First-principles data

Crystal, Space group, System, Functional, Remark, Result
zinc-blende ZnS, F-43m, "H hopping between interstitial positions, path: the lowest for long-range travel, charge -1", PBEsol, not checked against measurements, "migration barrier Em 0.99 eV; ΔVm (> 0 if the migration barrier rises under compression) -0.2 Å³; strain derivative of the migration barrier for biaxial strain in the (001) plane (tensile positive), minimum over orientations -76 meV/%; maximum ∂Em/∂ε_biax over orientations, (001) plane, tensile strain positive 39 meV/%; smallest signed change in migration barrier per unit tensile strain over all orientations, uniaxial stress along [110] -104 meV/%; max. dE_m/dε over orientations (uniaxial stress ∥ [110], tensile ε > 0) 27 meV/%"
amorphous In-Ga-O with In:Ga = 1:1, -, "O atom (bonded to 3 Ga; 2.74 Å from the defect) at an O vacancy (charge 0; the missing O was bonded to 1 In and 2 Ga; nearest metals Ga at 1.6 Å, In at 1.6 Å, Ga at 2.7 Å, Ga at 3.0 Å and In at 3.2 Å)", HSE06 on r²SCAN geometries, such values missed their lab check; a learned potential made the glass, ¹⁷O quadrupole coupling constant (C_Q) 6.30 MHz
oxygen interstitial close to the SiO2/Si3N4 interface, -, "3.2 Å deep in the amorphous Si3N4 measured from interface #1, number of Si bonds 2 for charge 0 e and 2 for charge -2 e", HSE06, one site in one model; shallow levels aren't counted; probably a metastable form, stable charge state with the Fermi level at the conduction band minimum of a-Si3N4 -2 e
a single Pt adatom on one layer of pseudomorphic Ag on Pt(111), -, -, transition-state theory on r²SCAN+rVV10 with PBEsol's prefactor, "not checked against measurements; the slab's magnetism may be an artefact; the added element's arrangement is assumed; only a scale, as the barrier is under 3 kT", site-to-site jump frequency per path along the easiest direction at 100 °C 1.2e+11 s⁻¹; site-to-site jump frequency per path along the easiest direction at 250 °C 2.6e+11 s⁻¹; site-to-site jump frequency per path along the easiest direction at 400 °C 4e+11 s⁻¹
Al2Pt, Fm-3m, Cl hopping between interstitial positions, r²SCAN+rVV10 on rescaled r²SCAN geometries, "not checked against measurements; a lower, broken-up form of the interstitial isn't counted; an unconverged hop may be higher; the barrier differs much at the rougher settings that chose the path", classical energy barrier to three-dimensional migration (no ZPE) 0.38 eV; activation energy for three-dimensional migration including r2SCAN zero-point energy 0.38 eV
AlH2(CH3) adspecies on the Al termination of Al3Ta(110), -, -, rev-vdW-DF2, -, change in zero-point energy upon adsorption 0.09 eV; q_Bader(ads) -0.84 e; work function change upon adsorption at one adsorbate per 1.4 nm² 0.09 eV; highest adsorbate normal-mode frequency (harmonic approximation) 3015 cm⁻¹
dissociative attachment process e + PF2Br → Br⁻ + PF2 in the gas phase, -, -, B2GP-PLYP-D3(BJ)//ωB97X-D3(BJ), not checked against measurements, thermodynamic energy threshold E_thr at 0 K -0.35 eV
gas-phase dissociation GaMe2(AsH3)⁻ → GaMe(AsH3)⁻ + CH3, -, -, ωB97M-V//ωB97X-D3(BJ), not checked against measurements, dissociation energy D_0 2.47 eV
"Si dangling bond with mixed back-bonding (two C, one N) near nitrided-SiO2-covered 4H-SiC(11-20)", -, "0.6 Å into the 4H-SiC from interface 1, total charge 0, reaction: Si-F + H2O → Si-OH + HF", r²SCAN+rVV10 + transition-state theory with a kT/h prefactor, one path at one site in one model; an end point may not be fully relaxed; not checked against measurements, "log10 of the reverse-reaction rate per second with zero-point vibrational energy correction, 125 °C 8.8; log10 of the reverse-reaction rate per second with zero-point vibrational energy correction, 400 °C 10.7"
"O3≡Si• dangling bond near the SiO2/Si0.75Ge0.25(110) interface, with the Si0.75Ge0.25 pseudomorphically strained to Si", -, "4.3 Å into the amorphous SiO2 from interface 2, total charge 0, reaction: Si• + NH3 → Si-NH2 + H", HISS + transition-state theory with a kT/h prefactor, one path at one site in one model; the bonds that change differ from those named; an end point may not be fully relaxed; the products have a lower arrangement; not checked against measurements, "log10 of the reverse-reaction rate per second with zero-point vibrational energy correction, 125 °C 5.8; log10 of the reverse-reaction rate per second with zero-point vibrational energy correction, 400 °C 8.9"
CoSi2, Fm-3m, "freestanding 1.84 nm (111) film, 18 atomic planes, both surfaces ending in Si 0.77 Å above the adjacent Co plane as cut", PBEsol on rescaled r²SCAN geometries, not checked against measurements, per-atom excess energy E_exc vs. bulk (0 K) 0.148 eV/atom; (E − E_bulk)/A at 0 K (A the nominal surface area) 1.75 J/m²
reaction Ag(PH3)(g) + e⁻ → Ag⁻(g) + PH3(g), -, -, PBE0-D3(BJ)//ωB97X-D3(BJ), not checked against measurements, thermodynamic energy threshold E_thr at 0 K -0.90 eV
initially clean diamond(100)-(2×1) with symmetric dimers after adsorption of 15.8 F atoms per nm², -, surface unit cell of 1.01 nm², r²SCAN+rVV10, from a provisional projection; r2SCAN+rVV10's magnetism here may be an artefact, "mean ICOHP of the intact C–C back bonds before modification, for surface C bonded to 1 F of the added atoms -12.84 eV; mean ICOHP of the intact C–C back bonds after modification, for surface C bonded to 1 added F -10.18 eV"
S at the coincidence interface of Cu(111) with Ta-terminated trigonal Ta2N(0001), -, "substituting on the most compressed Cu site, one solute atom per 0.72 nm², matched at 13:9 surface cells, rotated by 13.9°, Ta2N strained by -1.2% and -1.2%", r2SCAN, "not checked against measurements; an idealized interface, with no sites tried inside the Ta2N", energy of the segregated solute minus that of the solute on a substitutional site in bulk Cu -0.80 eV
AlHCl2* → AlHCl* + Cl* on W(110), -, -, optB88-vdW//rev-vdW-DF2, the same calculation in rev-vdW-DF2 missed its lab check, activation energy (Ea) relative to the adsorbed reactant state 0.02 eV; transition-state energy referenced to the vapor-phase reactant -2.85 eV
cubic BN, -, point defect W_{i}, DD-RSH-CAM, a lower state may be missing; not converged with the cell's size; this method missed its lab check on levels, "PL FWHM (300 K, electron capture, initial charge +1) 0.63 eV"